Calculated properties

Within r2SCAN meta-GGA, Zr6CoAu2 in P-62m is found to have an incompressibility of 123 GPa.

Within r²SCAN+rVV10, Cs2ZnSnSe4 in P2/c is found to have an incompressibility of 16 GPa.

Within HSE06 hybrid DFT, BaAl2Te4 in P4/nbm is found to have a calculated minimum direct band gap of 2.26 eV and a calculated band gap with SOC of 2.00 eV.

Within r2SCAN meta-GGA, monoclinic KHf4Nb2N9 in P2/m is found to have an incompressibility of 152 GPa.

Within r²SCAN+rVV10, orthorhombic NH4GeCl3 in Pna21 is found to have a mass per unit volume of 2.21 g/cm3, an energy above the convex hull of competing phases of -5 meV per atom and a cohesive energy E_c of 3.26 eV/atom.

monoclinic AgCuMgSiTe3Se in Pc was studied in HSE06 hybrid DFT, where its calculated minimum direct band gap equals 2.07 eV.

The (101) face of orthorhombic InSn2Bi in Pmmn was studied in r²SCAN+rVV10, where its surface energy γ equals 0.54 J m-2.

Within HSE06 hybrid DFT, delafossite CuRhO2 in R-3m is found to have a calculated minimum direct band gap of 3.01 eV.

orthorhombic TbHoIn2O6 in Pmc21 was studied in r2SCAN meta-GGA (remark: 4f moments left out), where its magnetic moment per atom equals 0.00 μ_B/atom.

Within r²SCAN+rVV10, tetragonal ScSbO4 in I41md is found to have a calculated E_gap of 2.02 eV.

Within r2SCAN meta-GGA, Ni2Cu4Sn5 in C2/c is found to have a calculated E_gap of 0.00 eV.

The (001) surface of Rb2PdGeO4 in P-1 was studied in r2SCAN meta-GGA (remark: may be polar), where its surface energy γ equals 1.11 J m-2.

PaPdGa4Sb in P4/mmm was studied in r2SCAN meta-GGA, where its atomic volume equals 19.6 Å³ per atom.

KSc4Zr4Nb2C9F2 in R-3m was studied in r²SCAN+rVV10, where its incompressibility equals 169 GPa.

RbLiZnS2 in I-4m2 was studied in DD-r²SCANH with spin-orbit coupling, where its calculated E_gap equals 4.75 eV.

Within r2SCAN meta-GGA, Sc6WN8 in Fmm2 is found to have a mass per unit volume of 5.29 g/cm3, an energy above the convex hull of competing phases of 48 meV per atom and a cohesive energy E_c of 6.48 eV/atom.